Compound & Case & Theory & Remark & Result \\
\hline
amorphous Si29Se71 & - & r²SCAN+rVV10 & a learned potential made the glass & ε$_{∞}$ 4.86; zero-frequency dielectric constant 6.24 \\
amorphous In$_{2}$O$_{3}$–SnO$_{2}$–ZnO–Ga$_{2}$O$_{3}$ (31.9 mol% In$_{2}$O$_{3}$, 33.3 mol% SnO$_{2}$, 27.8 mol% ZnO, 6.9 mol% Ga$_{2}$O$_{3}$) & - & r²SCAN+rVV10 & a learned potential made the glass & ρ 6.45 g/cm3 \\
amorphous H$_{23}$N$_{5}$Si$_{72}$ (mass density 2.195 g cm⁻³) & - & r²SCAN+rVV10 & a learned potential made the glass; this method failed its lab check; its conductivities tend to be low & Allen–Feldman (AF) thermal conductivity at T = 300 K 0.591 W/(m·K); thermal diffusivity at 300 K 0.336 mm²/s \\
amorphous In$_{40}$O$_{60}$ & In-site Pd & HSE06 & this method failed its lab check; a learned potential made the glass; only 2 of 6 sites gave a value & std. dev. of the -2/-3 charge transition level (above VBM, over sites) 0.15 eV \\
amorphous O$_{66.67}$Si$_{33.33}$ & Si antisite on the O site, average over sites, Fermi level at the valence band maximum, with elemental Si and the O$_{2}$ molecule as reference states & r2SCAN & the same calculation in HSE06 failed its lab check; a learned potential made the glass & defect formation enthalpy in charge state +2 3.35 eV; defect formation enthalpy in charge state +1 5.15 eV; defect formation enthalpy in charge state 0 7.96 eV; defect formation enthalpy in charge state -1 13.01 eV; defect formation enthalpy in charge state -2 19.16 eV \\
amorphous Al$_{40}$O$_{60}$ & Al-site In, mean across sites & HSE06 & this method missed its lab check; a learned potential made the glass; often inside a band & -1 → -2 charge transition level above the valence band top, atoms fixed in the relaxed structure of charge state -1 5.93 eV; vertical trap depth below the conduction band edge for q = -1 → -2 -0.44 eV \\
amorphous HfO$_{2}$–Y$_{2}$O$_{3}$–SiO$_{2}$ (72.3 mol% HfO$_{2}$, 20.5 mol% Y$_{2}$O$_{3}$, 7.2 mol% SiO$_{2}$) & - & r²SCAN+rVV10 & a learned potential made the glass & c$_{v}$ (harmonic, 100 K) 0.135 J/g·K; c$_{v}$ (harmonic, 150 K) 0.202 J/g·K; c$_{v}$ (harmonic, 200 K) 0.253 J/g·K; c$_{v}$ (harmonic, 250 K) 0.292 J/g·K; c$_{v}$ (harmonic, 300 K) 0.319 J/g·K; c$_{v}$ (harmonic, 400 K) 0.355 J/g·K \\
amorphous SiO$_{2}$–B$_{2}$O$_{3}$ (75.8 mol% SiO$_{2}$, 24.2 mol% B$_{2}$O$_{3}$) & - & r²SCAN+rVV10 & a learned potential made the glass & c$_{v}$ (harmonic, 500 K) 1.04 J/g·K; c$_{v}$ (harmonic, 600 K) 1.12 J/g·K \\